Simulation summary

| crystal | system | theory | remark | kinetic energy of the substrate at t = 21.5 fs [eV] | kinetic energy of the substrate at t = 25.1 fs [eV] | kinetic energy of the substrate at t = 32 fs [eV] | kinetic energy of the substrate at t = 49.4 fs [eV] | kinetic energy of the substrate at t = 166.3 fs [eV] | kinetic energy of the substrate at t = 343.3 fs [eV] |
|---|---|---|---|---|---|---|---|---|---|
| initially bare Si(100), with buckled dimers (p(2×2)), after adding 13.5 F per nm² | one impact of a neutral 75 eV Ar atom, incident along the normal, aimed at a point 0.1 Å from the middle of the widest gap between the top atoms, on a line that passes 1.44 Å from F 0.5 Å below the top and 0.89 Å from Si 3.5 Å below the top, slab at 0 K, depths below the host's highest atom, negative above it | r2SCAN molecular dynamics | one trajectory, not a mean | 3.98 | 4.19 | 22.58 | 47.45 | 9.56 | 6.85 |